With r2SCAN on an unrelaxed geometry taken from a crystal, we obtain for gaseous Cu(hfac)2 (from the crystal with space group P-1, 1 formula unit per primitive cell) an energy of the S = 3/2 state relative to the S = 1/2 state of 258 kJ/mol.

With r²SCAN, we obtain for an O atom (bonded to 2 In and 2 Zn; 3.44 Å from the defect) at an O vacancy (charge 0; the missing O was bonded to 2 Ga and 1 Zn; nearest metals Ga at 2.3 Å, Zn at 2.7 Å, Ga at 3.1 Å, Ga at 3.2 Å and Zn at 3.5 Å) in glassy InGaZnO<sub>4</sub> (remark: such values missed their lab check; a learned potential made the glass; includes a lasting rearrangement of the glass) a nuclear quadrupole coupling constant C_Q of ¹⁷O of 2.34 MHz and a quadrupolar asymmetry parameter η<sub>Q</sub> of 0.47.

With GGA-PBEsol, we obtain for a single Mo adatom at a close-packed step on Mo(110) with Ta in every other edge site (remark: the same calculation in r2SCAN+rVV10 missed its lab check on barriers; the added element's arrangement is assumed) an E<sub>a</sub> for hopping on the upper terrace of 0.720 eV, a barrier to adatom hopping along the ascending step edge, on the lower terrace side of 0.689 eV, an E<sub>a</sub> for step descent by hopping (initial state at the upper step edge) of 2.177 eV, a step-edge (Ehrlich–Schwoebel) barrier for interlayer hopping, descent saddle minus terrace saddle of 1.695 eV, a descent saddle-point energy for the exchange mechanism, relative to the upper-edge adsorption site of 0.725 eV and an Ehrlich-Schwoebel (ES) barrier, exchange mechanism, as descent saddle minus terrace saddle of 0.242 eV.

Calculations on the etch step (*N)2(*NH)Zr(NH2) + HF(g) → (*N)2(*NH)ZrF + NH3(g) (HF replacing NH2; Zr in place of the reacting Si atom; the site also has a dative bond to *NH) on β-Si<sub>3</sub>N<sub>4</sub>(0001) with a mixed termination of 6.0 NH<sub>2</sub> nm⁻² and 6.0 NH nm⁻² (1.50 nm² cell) with rev-vdW-DF2//r2SCAN+rVV10 (remark: r2SCAN+rVV10 missed its lab check on barriers; a barrierless path may exist; a higher saddle may lie on the way; the saddle covers only a later part of the step; the saddle may be that of another motion) yield an activation energy relative to the start of the reaction path of 0.28 eV, a transition-state energy minus the sum of the isolated reactant energies of -1.59 eV and a maximum energy increase from any state to any later state along the reaction path, counting desorption of 0.50 eV.

Calculations on tetrakis(ethylmethylamido)hafnium adsorbed on a full inhibitor layer of acetylacetone (enol) (bound by Hacac → C5H7O2* + ½ H2; 2.7 per nm²) on bare W(110) slab (1.48 nm² cell, gas at 10 Pa) with transition-state theory on r2SCAN+rVV10 (remark: not checked against measurements; with estimated vibrations) yield a log10 of the equilibrium fractional coverage by the intact molecule at 250 °C, ignoring reactions of -8.8.

Calculations on the tetragonal polymorph of Hf<sub>0.5</sub>Zr<sub>0.5</sub>O<sub>2</sub> (P42/nmc) with germanium replacing 6.25% of the host cations (clamped to the polar phase's (001) plane at -3% biaxial strain, in its own lowest orientation, one quasi-random Hf15Zr15Ge2O64 cell) with r2SCAN+rVV10 (remark: the tetragonal cell is distorted, and is tetragonal only on average) yield a ρ of 8.237 g/cm3 and an effective polar phonon frequency ω<sub>eff</sub> of 273 cm⁻¹.

Calculations on SiH4 adsorbed on Si/Ti-terminated Ti5Si3(0001) with detailed balance with unit sticking on rev-vdW-DF2 (remark: this method missed its lab check on binding energies; the program warned about an electronic state) yield a log10(k<sub>des</sub>/s⁻¹) at 200 °C of -8.9, a log10(k<sub>des</sub>/s⁻¹) at 300 °C of -4.5 and a log10(k<sub>des</sub>/s⁻¹) at 400 °C of -1.4.

With rev-vdW-DF2, we obtain for the reaction C2* → 2 C* on Si-terminated C54-TiSi2(111) (remark: not checked against measurements; the surface itself rearranges) a surface reaction energy ΔE, each adsorbate in its own cell of -0.51 eV.